{"compound": "initially unpassivated AlN(10-10) with chlorine adsorbed to an areal density of 6.5 atoms/nm²", "system": "0.93 nm² slab cell", "method": "HSE06//r2SCAN+rVV10", "remark": "a rebuilt layer, which a real surface needn't reach", "HOMO level of the slab's upper half relative to vacuum [eV]": -7.38, "conduction band minimum of the slab's upper half relative to vacuum [eV]": -3.64}
{"compound": "NiAl", "space_group": "Pm-3m", "method": "PBEsol on rescaled r2SCAN geometries", "remark": "not checked against measurements", "bulk Sharvin conductance per unit area in the [001] direction at room temperature [×10¹⁵ S/m²]": 0.995}